DFT results

Within HSEsol, yttrium aluminum oxide (Y6Al2O) (Fm-3m) is found to have a calculated energy gap of 0.00 eV.